Calculated properties

| Crystal | System | Functional | Remark | Effective coordination number in cation layer 1, counted from the surface with the higher vacuum level | Effective coordination number in cation layer 2, counted from the surface with the higher vacuum level | Effective coordination number in cation layer 3, counted from the surface with the higher vacuum level | Effective coordination number in cation layer 4, counted from the surface with the higher vacuum level | Effective coordination number in cation layer 5, counted from the surface with the higher vacuum level | Effective coordination number in cation layer 6, counted from the surface with the higher vacuum level |
|---|---|---|---|---|---|---|---|---|---|
| unsupported 7-cation-layer (010) slab cleaved from ferroelectric o-Hf₀.₅Zr₀.₅O₂ (Pca21) | polar axis c, Hf and Zr in alternate planes, bare | r2SCAN+rVV10 | not checked against measurements | 4.9 | 6.3 | 6.2 | 6.8 | 6.8 | 6.8 |